Calculated properties

According to r²SCAN, an O atom (bonded to 1 In and 2 Zn; to 1 In and 3 Zn without the defect; 2.87 Å from the defect) at interstitial H (charge -1; as H on metal; nearest metals Zn at 1.6 Å, In at 2.1 Å, Zn at 2.5 Å, Ga at 2.5 Å and Zn at 3.2 Å) in amorphous oxide with a metal composition of In:Ga:Zn = 2:1:2 (remark: such values missed their lab check; a learned potential made the glass; usually not the lowest form at this charge; includes a lasting rearrangement of the glass; the sign means little, as η is near 1) has a ¹⁷O quadrupole coupling constant (C_Q) of -2.79 MHz and an asymmetry parameter of the nuclear quadrupole interaction of 0.90.
According to r²SCAN, Au dissolved in CoSi$_2$ (cobalt disilicide) (space group Fm$\bar{3}$m) (rich limits from the elemental reference phases or the onset of spontaneous vacancy formation, neglecting secondary compound phases) (remark: not checked against measurements; a lower, disordered structure isn't counted; this route is in doubt) has a Q$_{int}$ (equilibrium, Co-rich, from the most stable site) of 3.16 eV and a Q$_{int}$ (equilibrium, Si-rich, from the most stable site) of 4.06 eV.
According to r²SCAN, ferroelectric HfO$_2$ (space group Pca2_1) with aluminum on 12.5% of the cation sites filling contiguous a-normal cation layers in succession and compensated by vacancies on 3.12% of the oxygen sites (σ = 0, Hf$_{28}$Al$_4$O$_{62}$ cell, uniform +P → tetragonal → −P switching) (remark: not checked against measurements; the tetragonal structure is distorted) has a polarization reversal barrier of 49.7 meV per formula unit, an E$_{reversed}$ − E$_{initial}$ (dopants fixed in place) of 18.8 meV per formula unit and a P$_s$ = ΔP/2 along the c axis of 30.3 μC/cm2.
According to RPBE, an isolated Mo atom adsorbed at the B-type ledge of Al(111) (triangular microfacet geometry) (remark: the same calculation in r2SCAN+rVV10 missed its lab check on barriers; the adatom is metastable, as it's lower once it enters or rearranges the surface; it may sink or react before it hops; functionals disagree on its spin) has a diffusion barrier for hopping along the lower step edge of 0.225 eV.
According to rev-vdW-DF2, 3-hexyne adsorbed on bare RuO2(110) (adsorbed as the whole molecule, 0.85 per square nanometre) has a min. d(C–O), adsorbate C to surface O of 1.35 Å.
At the GGA-PBEsol level, the point defect $\mathrm{Pb_{C}}$ in 4H-carborundum (space group P6$_3$mc) (4H, hexagonal carbon site, neutral charge state) (remark: from a small supercell, whose images affect the defect strongly) shows a minimum principal value of the onsite force-constant tensor Φ$_{ii}$ of the lead atom of 23.5 eV/Å², an intermediate principal on-site spring constant k$_{mid}$ of lead of 24.4 eV/Å² and an on-site force constant of Pb along the stiffest direction of 24.4 eV/Å².
According to ωB97M-V//PBE0-D3(BJ), the gas-phase reaction Co(dmap)2 → Co(dmap) + dmap (dmap: 1-dimethylamino-2-propoxo) (remark: not checked against measurements) has a bond strength as the dissociation enthalpy at T = 298 K of 477.0 kJ/mol, a Gibbs free energy change of the reaction at 298 K and 1 bar of 403 kJ/mol, a Gibbs free energy change of the reaction at 500 K and 1 bar of 352 kJ/mol and a Gibbs free energy change of the reaction at 700 K and 1 bar of 302 kJ/mol.
According to r2SCAN+rVV10, the etch step (*Ge)SiF3 + HF(g) → *GeH + SiF4(g) (HF breaking the last Si-Ge back bond; once the site has reacted with 2 F2; Ge in place of two of the site's Si neighbours) on F-terminated Si(100)-(2×1), one F per dimer atom (1.18 nm² supercell) (remark: not checked against measurements) has a pre-reaction adsorption energy, negative for a bound state of -0.35 eV.
According to r2SCAN+rVV10, NH$_3$/GaN(10$\bar{1}$0) with Ga–F capping on every top Ga and N–H capping on every top N (adsorbed as the whole molecule, 1.01 per square nanometre) has a min. d(H···N), H-bond with surface N-H as the donor of 1.86 Å and a maximum adsorption-induced N–H bond length change of 0.003 Å.
According to rev-vdW-DF2, the dissociation of Ta(NH$_3$)Br$_2$* into Ta(NH$_2$)Br$_2$* and H* on N-terminated ε-TaN(10$\bar{1}$1) has a d(N–H) at the transition state for the bond being cleaved of 1.52 Å, a TS imaginary mode frequency with a frozen slab (absolute value) of 684 1/cm, a net Bader charge of the adsorbate at the transition state of 0.06 e and a zero-point vibrational energy correction to the forward reaction barrier of -0.17 eV.
At the LAK with a full core hole on r2SCAN geometries level, an O atom (neighbours Ga at 1.85 Å (which has 4 O), In at 2.09 Å (6 O), In at 2.11 Å (6 O)) in amorphous In-Ga-Zn oxide (In:Ga:Zn = 2:2:1) (defect-free, quenched sample 4, 1 eV broadening, energy scale calibrated to ZnO's measured peak) (remark: such values missed their lab check; a learned potential made the glass) shows an O K-edge absorption threshold (taken at a cross-section of 0.25 Mb) of 531.76 eV, a centre of gravity of the oxygen K-edge X-ray absorption spectrum over 528–548 eV of 538.53 eV, a 1st peak energy in O K-XANES (of 4 peaks) of 533.5 eV, an O K-edge NEXAFS peak energy (2nd peak out of 4) of 537.8 eV, an O K-edge absorption peak energy (3rd of 4 peaks) of 539.4 eV and an O K-edge XAS peak position (4th of 4 peaks) of 546.1 eV.
At the DD-PBE0 on HSE06 geometries level, a vacancy of In next to interstitial H in InGaZnO4 (space group P2/m) (Ga and Zn ordered in rows, charge -1, spin 1/2, on the In site with 6 O at a mean 2.19 Å, about Cs symmetry, nucleus: Zn with 5 O at 1.97 to 2.20 Å, 2.02 Å from the atom with the most spin) shows a quadrupole coupling constant of ⁶⁷Zn of -7.80 MHz and a Voronoi spin population of the atom of 0.007 electrons.
According to r2SCAN + Boltzmann transport with electron-phonon scattering, L12 NbRh$_3$ (remark: this method missed its lab check) has a resistivity due to electron-phonon scattering at 295 K of 8.46 uOhm cm and an EMFP at 295 K (ρλ product / phonon-limited resistivity) of 11.2 nm.
According to B2GP-PLYP-D3(BJ)//ωB97X-D3(BJ), the loss of Cl⁻ from MoHCl$_3$ on gas-phase electron attachment to leave neutral MoHCl$_2$ (remark: not checked against measurements) has a thermochemical reaction threshold ΔE(0 K) of 0.45 eV.
According to ωB97M-V//ωB97X-D3(BJ), gaseous Ge(SiH3)4 (name: tetrakis(silyl)germane) has a Si 3p character of the orbital vacated on vertical ionization of 41 %, a Ge 4p character of the orbital vacated on vertical ionization of 37 %, a H 1s character of the orbital vacated on vertical ionization of 17 % and a r.m.s. radius of the orbital that loses an electron on vertical ionisation of 2.3 Å.
According to PBEsol ΔSCF on r2SCAN+rVV10 geometries, a surface Ga atom (bonded to 3 As, and to Cl of the adsorbate; 0.3 Å below the adsorbate-free surface's top heavy atom) beside the adsorbed product of the step HfCl4 → HfCl3* + Cl* on bare GaAs(110) surface (adsorption density 0.74 nm⁻²) (remark: its lab check passed, but had no case like this; the product may have lower forms) has a gallium 2p3/2 core-electron binding energy shift (ΔCEBE) from the same level in the substrate of 0.12 eV.